DFT-LDA gives TiIrCuAl₅ [P3m1] a computed band gap of 0.00 eV.

HSE gives GdSc₂ZnN [P4/mmm] (at 10 gigapascals) a volume of 17.3 Å³/atom.

HSE gives Sr₂PdAl [R3m] an energy of formation of -0.53 eV/atom.

GFN1-xTB (tight binding) predicts that Ga4AlInN6 [R3] (+2% biaxial strain in the (11-20) plane, other dimensions held) has an energy relative to the unstrained cell of 7.369 meV/atom and a mean in-plane stress, positive in tension of 4.179 GPa.